Simulation summary

1. AgCu2RbSeTe (Cm, no. 8): MACE-MPA-0 (machine-learned potential) G_Hill 6.90 GPa, modulus of elasticity (Hill average) 17.78 GPa, frequency of the highest optical mode at Γ in the computed cell 299.1 cm^-1, mixing energy relative to RbCu3TeSe and RbAg3TeSe in the P3m1 structure 0.405 meV atom⁻¹, ν_H 0.289, aggregate compressional wave velocity V_P 2.256 km s⁻¹
2. AlCl6Sc (C2, no. 5): rVV10 V/N 24.2 Å3/atom
3. Br3InTl (R3, no. 146): DFT-PBEsol B_0 17 GPa
4. MoVTe4 (P-6m2), -3% uniaxial strain along [1-100]: DFT-HSE06 computed energy gap 0.46 eV
5. AsTe2Y3 (P-3m1, no. 164), -0.75% biaxial strain in the (0001) plane: DFT-HSE06 lowest ω_opt(Γ) (< 0 if imaginary) 83.70 cm^-1
6. SrBi2O4 (C2/m), +1.5% biaxial strain in the (100) plane: PBE0+SOC computed direct band gap 4.339 eV
7. Ag4Ga3InSb4 (Pm, no. 6): DFT-HSE06 density of states N(E) averaged over approximately E_F ± 0.4 eV 0.323 states/eV per atom
8. AuH2Li (R-3m, no. 166), -3% uniaxial strain along [11-20], other dimensions held: DFT-HSE06 (remark: without LO-TO splitting) ω_max(Γ) 2040 cm^-1
9. GaKS4Sn (I-4, no. 82), -0.75% biaxial strain in the (001) plane: DFT-r2SCAN (remark: without LO-TO splitting) ω_max(Γ) 370 cm^-1
10. Ga2Se2Te2Zn (C2, no. 5): MACE-MPA-0 (machine-learned potential) B_0 36 GPa
11. Mg3HgTe4 (P-43m): DFT-PBEsol frequency of the highest optical mode at Γ in the computed cell 263.5 cm^-1
12. CoGe4Ir3 (Pm, no. 6): DFT-HSE06 (remark: doubtful: it relaxed to a cell whose proportions differ from the given one's by over 8%) E_form -0.32 eV atom⁻¹